Computed values

YAgOSe in P4/nmm by HSE06 => calculated band gap 2.0 eV
Ca3Bi2I6 in R-3m by HSE06 => calculated band gap 1.1 eV
Be₅BCN₃ in P-6m2 by HSE06 => calculated band gap 2.5 eV
LiSi in P-43m by HSE06 => calculated band gap 0.0 eV
Co₁₂Pt₄C in Im-3m by r2SCAN => calculated band gap 0.0 eV
ordered PdTe₀.₅Se₁.₅ in P1 by HSE06 => calculated band gap 0.8 eV
Cs2HgSn in P-4m2 by r2SCAN => calculated band gap 0.0 eV
NaHg₂F₇ in P1 by r2SCAN => calculated band gap 0.0 eV